Calculated properties

1. Zn2TeSe (space group R3m): hybrid DFT (HSE06) calculated minimum direct band gap 1.55 eV; vs experiment: ZnSe0.5Te0.5 (alloy, F-43m): band gap 2.12 eV
2. CsAgF3 (space group I4/mcm): hybrid DFT (HSE06) calculated minimum direct band gap 1.99 eV
3. Tl6Si2O7 (space group P-3): hybrid DFT (HSE06) calculated minimum direct band gap 2.20 eV, calculated band gap including spin-orbit coupling 2.08 eV
4. Cu3SnO5 (space group Cm): r2SCAN+rVV10 calculated minimum direct band gap 0.71 eV